Calculated properties

At the HSE06 on r²SCAN+rVV10 geometries level, tetragonal (P42/nmc) Hf0.25Zr0.75O2 (stress-free, one quasi-random Zr24Hf8O64 cell) shows a calculated energy band gap of 5.82 eV.

According to HSE06 on r²SCAN+rVV10 geometries, TiO2 (structure type α-PbO2) with Te-for-Ti substitution at a level of 4 Te per 8 f.u. (one quasi-random cell, stress-free, space group P1) (remark: not checked against measurements; functionals give different forms of the α-PbO2-type cell; the α-PbO2-type cell's phonons weren't tested) has a calculated energy band gap of 3.70 eV.

At the PBEsol level, wurtzite Al0.75Sc0.25N with Ga on 16.7% of the cation sites ((0001) film at -2% biaxial strain, one quasi-random Al28Sc12Ga8N48 cell) (remark: the same calculation in HSE06 missed its lab check) shows a calculated energy band gap (counting any defect levels) of 3.56 eV.

According to HSE06 on r²SCAN+rVV10 geometries, wurtzite AlN with 16.7% In on the cation sublattice ((0001) film at -1% biaxial strain, one quasi-random Al40In8N48 cell, uniform polarization reversal through the layered hexagonal structure) has a calculated energy band gap (at the transition state) of 3.75 eV.

At the HSE06 on r²SCAN+rVV10 geometries level, La-substituted rutile TiO2 (8-f.u. supercell, 2 La_Ti, 1 oxygen vacancy) (lowest arrangement found, (001) film at 0% biaxial strain, space group P1) (remark: not checked against measurements; the rutile cell is partly reconstructed) shows a calculated energy band gap of 4.32 eV.

At the HSE06 on r²SCAN+rVV10 geometries level, cadmium-doped Hf0.5Zr0.5O2 in the polar Pca2_1 phase, Cd on 6.25% of cation sites with compensating V_O on 3.12% of O sites (stress-free, one quasi-random Hf15Zr15Cd2O62 cell, uniform polarization reversal through the tetragonal structure) shows a calculated energy band gap (at the transition state) of 4.96 eV.

According to HSE06, P42/nmc-phase HfO2 with 25% Zr on the cation sublattice, dopants filling neighbouring cation planes one by one, the planes normal to the b axis of the polar phase (stress-free, Hf24Zr8O64 cell) has a calculated energy band gap (counting any defect levels) of 6.14 eV.

At the HSE06 on r²SCAN+rVV10 geometries level, Ba:HfO2 in the non-polar Pbcn phase, with Ba on 9.38% of cation sites and compensating V_O on 4.69% of O sites (stress-free, one quasi-random Hf29Ba3O61 cell) (remark: not checked against measurements) shows a calculated energy band gap (counting any defect levels) of 5.45 eV.